DFT results

At the r2SCAN and HSE06 level, Eu3GaO6 [Cmc21] shows a largest shear thickness coupling k2 of 0.5 %, a largest clamped film e31f of 0.27 C/m² and a largest harvesting figure of 0.65 GPa.
At the r2SCAN meta-GGA level, tetragonal CdZnGe₂P₄ [I4̄] shows a largest shear thickness coupling k2 of 0.0 %, a largest clamped film e31f of 0.09 C/m² and a largest harvesting figure of 0.1 GPa.
According to r2SCAN meta-GGA, orthorhombic Ca₂ZnAsP [Cmc2₁] has a largest shear thickness coupling k2 of 8.3 %, a largest clamped film e31f of 0.90 C/m² and a largest harvesting figure of 5.4 GPa.
At the r2SCAN+U and HSE06 level, rhombohedral ZnNi₂IrO₆ [R3] shows a largest shear thickness coupling k2 of 20.2 %, a largest clamped film e31f of 2.21 C/m² and a largest harvesting figure of 23.6 GPa.
According to r2SCAN meta-GGA, orthorhombic InGa₂N₃ [Cmc2₁] has a largest shear thickness coupling k2 of 4.0 %, a largest clamped film e31f of 0.85 C/m² and a largest harvesting figure of 6.5 GPa.
At the r2SCAN meta-GGA level, trigonal silicon carbide [P3m1] shows a largest shear thickness coupling k2 of 0.0 %, a largest clamped film e31f of 0.04 C/m² and a largest harvesting figure of 0 GPa.
According to r2SCAN meta-GGA, chalcopyrite zinc germanium nitride has a largest shear thickness coupling k2 of 1.2 %, a largest clamped film e31f of 0.40 C/m² and a largest harvesting figure of 1.8 GPa.
According to r2SCAN meta-GGA, tetragonal Ag₂InGaS₄ [I4̄] has a largest shear thickness coupling k2 of 6.4 %, a largest clamped film e31f of 0.40 C/m² and a largest harvesting figure of 1.9 GPa.
At the r2SCAN meta-GGA level, rhombohedral KZn₂(BO₃)Cl₂ [R32] shows a largest shear thickness coupling k2 of 1.5 %, a largest clamped film e31f of 0.18 C/m² and a largest harvesting figure of 0.83 GPa.
According to r2SCAN meta-GGA, AuSiP [R3m] has a largest shear thickness coupling k2 of 0.2 %, a largest clamped film e31f of 0.12 C/m² and a largest harvesting figure of 0.12 GPa.
At the r2SCAN meta-GGA level, pseudo-orthorhombic CAS2 shows a largest shear thickness coupling k2 of 2.0 %, a largest clamped film e31f of 0.34 C/m² and a largest harvesting figure of 1.9 GPa.
At the r2SCAN meta-GGA level, rhombohedral Zn₂Sc₂O₅ [R3m] shows a largest shear thickness coupling k2 of 0.1 %, a largest clamped film e31f of 0.15 C/m² and a largest harvesting figure of 0.16 GPa.
At the r2SCAN meta-GGA level, hexagonal PrP₃O₉·3H₂O [P6̄] shows a largest shear thickness coupling k2 of 2.3 %, a largest clamped film e31f of 0.22 C/m² and a largest harvesting figure of 0.86 GPa.
At the r2SCAN+U and HSE06 level, SrLaMnTaO6 [Pc] shows a largest shear thickness coupling k2 of 0.6 %, a largest clamped film e31f of 0.34 C/m² and a largest harvesting figure of 0.5 GPa.
At the r2SCAN meta-GGA level, kiddcreekite (Cu₆SnWS₈) shows a largest shear thickness coupling k2 of 0.1 %, a largest clamped film e31f of 0.04 C/m² and a largest harvesting figure of 0 GPa.
At the r2SCAN meta-GGA level, hexagonal aluminum iodate [P6₃] shows a largest shear thickness coupling k2 of 31.5 %, a largest clamped film e31f of 0.13 C/m² and a largest harvesting figure of 0.17 GPa.